Computed values

* zinc-blende GaAs (F-43m), W on Ga's site, charge 0, spin 1/2, about D2d symmetry, nucleus: As with 4 Ga at 2.45 to 2.46 Å, 4.71 Å from the atom with the most spin, mean of 8 alike: hybrid DFT (HSE06) (remark: the ground state is unsure; the isotropic part lacks core polarization; in a test radical the isotropic part was over 25% off the all-electron value) A_iso(⁷⁵As) 0.80 MHz, ⁷⁵As dipolar hyperfine coupling A_dip (A∥ = A_iso + 2A_dip) 1.00 MHz
* wurtzite GaN (P63mc), As on N's site next to Li on Ga's site, charge -1, spin 1/2, about C3v symmetry, nucleus: As with 3 Ga at 2.30 Å and 1 Li at 2.39 Å, part of the defect and with the most spin: hybrid DFT (HSE06) (remark: the isotropic part lacks core polarization; in a test radical the isotropic part was over 25% off the all-electron value) A_iso(⁷⁵As) 644 MHz, ⁷⁵As dipolar hyperfine coupling A_dip (A∥ = A_iso + 2A_dip) 185 MHz